formula, symmetry, system, functional, remark, result
w-Al0.796B0.204N with a 180° domain wall on (10-10), -, "the zigzag inversion boundary IDB*, one random arrangement of 216 sites", r²SCAN on r²SCAN+rVV10 geometries, not checked against measurements, domain-wall energy 234 mJ/m²
CrB-type ZrAl, Cmcm, -, r2SCAN meta-GGA, not checked against measurements, Fermi surface area (both spin channels included) 23.4 Å⁻²; ⟨vF⟩ 5.35 ×10⁵ m/s; density of states at the Fermi level 0.583 states/(eV atom)
amorphous SiO2 capped with amorphous ZrO2, -, O atom (bonded to 3 Zr at 2.05 to 2.14 Å; 1.4 Å into the amorphous ZrO2 from the interface) in a stack, HSE06 hybrid DFT, one small model of the interface, q_IAO(O) in the ground state -0.79 e
a-SiO2 with an areal fluorine density of 4.1×10¹⁴ cm⁻², -, "ligand transfer F* + Si(CH3)4 → CH3* + SiF(CH3)3, which hands CH3 to a top Si atom (originally bonded to 3 O and 1 F), 1.45 nm² cell", RPBE//r²SCAN+rVV10, not checked against measurements; one patch of a glass that a learned potential made, "pre-reaction adsorption energy, negative for a bound state 0.47 eV; reaction energy at infinite separation of both reactants and products -0.23 eV; energy of the adsorbed products relative to the separated reactants, before desorption 1.40 eV; E_des of the gaseous product -1.63 eV"
the gas-phase reaction BH2(OiPr) → BH3 + Me2CO, -, -, transition-state theory on r²SCAN-D4//PBE0-D3(BJ), not checked against measurements; the saddle lies below the separated products, "common logarithm of the unimolecular rate coefficient in the high-pressure limit (s⁻¹), 200 °C -5.2; common logarithm of the unimolecular rate coefficient in the high-pressure limit (s⁻¹), 300 °C -1.8; common logarithm of the unimolecular rate coefficient in the high-pressure limit (s⁻¹), 400 °C 0.6"
Sb_Al in the surface plane of γ-TiAl(110) (Al termination), -, indices of the four-atom cell, rev-vdW-DF2, -, signed vertical distance of Sb above the clean slab's top atoms 0.19 Å; off-site displacement of Sb 0.19 Å; minimum Sb–Al interatomic distance 2.87 Å; minimum Sb–Ti interatomic distance 2.92 Å; Bader charge of the antimony atom -1.15 e; maximum atomic displacement d_max in the host 0.07 Å
a-In-Zn-O (cation ratio In:Zn = 1:3), -, "O atom (bonded to 1 In and 3 Zn at 1.94 to 2.40 Å), defect-free, quenched sample 2", r2SCAN meta-GGA, "such values missed their lab check; a learned potential made the glass; the sign means little, as η is near 1", oxygen-17 quadrupolar coupling C_Q 1.26 MHz; EFG asymmetry parameter η 0.99
wurtzite AlN:Zr with 12.5% cation-site substitution and 4.17% of cation sites vacant for charge compensation, -, "stress-free, one quasi-random Al40Zr6N48 cell", HSE06 hybrid DFT, the same calculation in r2SCAN+rVV10 missed its lab check, high-frequency relative permittivity ε∞ perpendicular to c 4.55; electronic dielectric constant along [0001] 4.72
N on O's site in amorphous In-Ga-Zn oxide (In:Ga:Zn = 10:1:1), -, "charge +1, as N bonded to an O, with O bonded to In at 2.20 Å, and N bonded to Ga at 1.93 Å, In at 2.14 Å, In at 2.37 Å", r2SCAN meta-GGA, a learned potential made the glass, O–N bond length 1.504 Å; harmonic frequency of the defect's highest localized mode with the host clamped 746 cm-1; Bader charge on that O atom -0.83 e; Bader charge on that N atom -0.89 e
ZB InP, -, Ni_i defect, HSE06 hybrid DFT, -, "nearest-neighbour Ni–P distance, charge state +1 2.33 Å; nearest-neighbour Ni–P distance, charge state 0 2.31 Å"
clean (110) facet of W, -, "reaction [C4H7O]* + Mo(CO)6 → [C4H7O]Mo(CO)5* + CO at a full inhibitor layer of butanal (bound by butanal → C4H7O* + ½ H2; 4.0 per nm²), 1.48 nm² cell, gas at 10 Pa", transition-state theory on rev-vdW-DF2//r²SCAN+rVV10, "not checked against measurements; from a constrained structure, not a true saddle; the separated products may be too high; with estimated vibrations", "log10 of the site-normalised net rate (s⁻¹) at 150 °C, parallel reactions not considered -23.3; log10 of the site-normalised net rate (s⁻¹) at 250 °C, parallel reactions not considered -19.3; log10 of the site-normalised net rate (s⁻¹) at 350 °C, parallel reactions not considered -16.6"
wurtzite ZnO, P63mc, vanadium at the zinc position, DD-RSH-CAM, a further charge may be stable; this method missed its lab check, highest stable defect charge state 3 e; lowest stable charge state q 0.00 e
reaction 3/2 Ru(s) + O3(g) → 3/2 RuO2(s), -, -, r²SCAN+rVV10//rev-vdW-DF2, not checked against measurements, reaction energy (electronic) -7.40 eV; ΔG at 200 °C with each gas at 1 bar -6.32 eV; ΔG at 300 °C with each gas at 1 bar -6.11 eV; ΔG at 400 °C with each gas at 1 bar -5.90 eV
SiO2 on the polar faces of GaN, -, O atom (bonded to 3 Si at 1.72 to 1.81 Å; 4.6 Å from the defect's centre; 3.0 Å into the amorphous SiO2 from the interface at the Ga face (0001) of GaN) at an O vacancy (charge +2; 1.2 Å into the amorphous SiO2 from the interface at the Ga face (0001) of GaN) in a stack, HSE06 ΔSCF, atoms' shifts narrowly missed their lab check; one small model of the interface; atoms move off their sites, defect-induced shift in the O 1s binding energy of the same atom 2.86 eV
gaseous MoMeCl3⁻, -, "quartet, anion of: trichloro(methyl)molybdenum", ωB97X-D3(BJ), -, interatomic distance d(Mo-C) 2.103 Å; minimum Mo–Cl distance between central atom and ligand 2.323 Å; longest centre–ligand distance r_max(Mo–Cl) 2.393 Å; smallest carbon–molybdenum–chlorine angle 96 °; max. bond angle C-Mo-Cl 110 °; smallest chlorine–molybdenum–chlorine angle 102 °
a free-standing (-111) film of 6 cation layers cut from monoclinic (P21/c) Hf0.5Zr0.5O2, -, "Hf and Zr in alternate planes, bare, doped with 1 Si for Hf per 44 Å² cell, dopants in the second cation layer", LDA on r²SCAN+rVV10 geometries, the same calculation in r2SCAN+rVV10 missed its lab check, segregation energy relative to the film center (negative = favorable) -0.022 eV per Si